rhombohedral Hf4TiCN4 (No. 160) was studied in DFT-PBE, where its a-axis length equals 3.192 Å, its c equals 38.92 Å, its crystal density equals 12.04 g/cc, its average nearest-neighbor distance ⟨d_NN⟩ equals 2.235 Å, its min. C–1NN distance equals 2.188 Å and its maximum first-shell bond length around carbon equals 2.249 Å.

trigonal BaSrPt2As2 (No. 164) (ε_[11-20] = -2%, uniaxial) was studied in DFT-PBEsol, where its a-axis length equals 4.284 Å, its c equals 9.286 Å, its crystal density equals 8.744 g/cc, its average nearest-neighbor distance ⟨d_NN⟩ equals 2.748 Å, its min. Pt–1NN distance equals 2.450 Å and its maximum first-shell bond length around platinum equals 2.465 Å.